Computed values

Q: What does rev-vdW-DF2 give for CH3C(CH2)NC(ads) on Ni(111)?
A: The shortest bond from adsorbate C to surface Ni is 1.85 Å, the shortest bond from adsorbate N to surface Ni is 2.19 Å, the longest C-N bond length within the adsorbate is 1.41 Å and the longest C-C bond length within the adsorbate is 1.50 Å.

Task: estimate the rev-vdW-DF2 result for CNH2 adsorbed on Ni-terminated δ-Ni2Si(100) (axes b < a < c).
Answer: shortest bond from adsorbate C to surface Ni 1.88 Å, shortest bond from adsorbate C to surface Si 1.91 Å, shortest bond from adsorbate N to surface Ni 2.03 Å, C-N bond length within the adsorbate 1.42 Å and N-H bond length within the adsorbate 1.02 Å

Q: What does rev-vdW-DF2 give for Ni(CO)4 adsorbed on the clean NiAl(110) surface (adsorbed as the whole molecule, 1.08 per square nanometre) (remark: partly dissociated, with a bond stretched by over 18%; at best metastable, as a reacted form is lower in r2SCAN+rVV10)?
A: The shortest bond from adsorbate C to surface Ni is 1.80 Å.